First-principles data

[SCAN] NbO4V (P-4m2, tetragonal): magnetization M = 0.3 μB per atom
[DFT-r2SCAN] FNiO3V (P2_1/m, monoclinic): magnetization M = 0.0 μB per atom
[RPBE] fcc Co, spins ferromagnetic: magnetization M = 1.6 μB per atom; vs observed: Co (fcc, Fm-3m): saturation moment per atom = 1.74 μB (saturation magnetization)
[LAK] CoInNi (P3m1, trigonal), +3% biaxial strain in the (0001) plane, other dimensions held: magnetization M = 0.7 μB per atom
[PBE+U] O9Sr3V2W (P6_3/mmc, hexagonal): magnetization M = 0.0 μB per atom
[DFT-PBEsol] RuCo3Si4 (R3), +2% biaxial strain in the (0001) plane: magnetization M = 0.1 μB per atom
[PBE+U] BiK3Mn2O6 (Fddd, orthorhombic): magnetization M = 0.0 μB per atom
[PBE+U] CsAgMnO3 (Cmcm): magnetization M = 0.5 μB per atom
[DFT-PBE] MnVO3 (R-3), at 3 GPa: magnetization M = 0.8 μB per atom
[PBE+U] Bi2O11V4 (C2/m, monoclinic): magnetization M = 0.0 μB per atom
[DFT-PBE] MnMoP2 (P-3m1, trigonal): magnetization M = 0.4 μB per atom
[PBE+U] As6Eu2Ni6Sr (Immm, orthorhombic): magnetization M = 0.9 μB per atom